Calculated properties

The Irᵢ defect in 4H-SiC (4H polytype, charge +2, spin 1/2, about Cs symmetry, nucleus: Si with 4 C at 1.87 to 1.88 Å, 3.76 Å from the atom with the most spin) was studied in HSE (remark: this charge is never the stable one; sensitive to the k-mesh; the isotropic part lacks core polarization), where its eigenvalue of A(²⁹Si) closest to zero equals -20.0 MHz, its intermediate-magnitude principal value of the ²⁹Si hyperfine tensor equals -20.2 MHz and its ²⁹Si HF tensor principal value A_ii (largest in magnitude) equals -27.1 MHz.